Computed values

compound, case, method, remark, result
Si substituting for Ta in amorphous TaN, mean value over the sites sampled, RPBE on r2SCAN geometries, not checked against measurements; a learned potential made the glass; only 2 sites gave a value; sites were chosen for an easy hop of the host's atom, "defect-pair binding energy with a neighbouring V_Ta (positive: attractive, negative: repulsive) 0.28 eV; Ea(vacancy hop) − Ea(Ta self-hop), from barrier difference minus vacancy binding -1.19 eV"
Zn substituting for Ta in amorphous Ta₄N₅, mean value over the sites sampled, PBEsol on r2SCAN geometries, not checked against measurements; a learned potential made the glass; only 1 site gave a value; sites were chosen for an easy hop of the host's atom, "defect-pair binding energy with a neighbouring V_Ta (positive: attractive, negative: repulsive) -0.68 eV"
Ge substituting for Ta in amorphous Ta₇₅Si₂₅, mean value over the sites sampled, r2SCAN, not checked against measurements; a learned potential made the glass; only 2 sites gave a value; sites were chosen for an easy hop of the host's atom, "defect-pair binding energy with a neighbouring V_Ta (positive: attractive, negative: repulsive) -0.13 eV; Em into a neighbouring V_Ta 0.59 eV; Ea(vacancy hop) − Ea(Ta self-hop), from barrier difference minus vacancy binding 0.27 eV"
Zr on Ta's site in amorphous Ta4N, mean over sites, RPBE on r2SCAN geometries, not checked against measurements; a learned potential made the glass; only 2 sites gave a value; sites were chosen for an easy hop of the host's atom, "defect-pair binding energy with a neighbouring V_Ta (positive: attractive, negative: repulsive) 0.46 eV"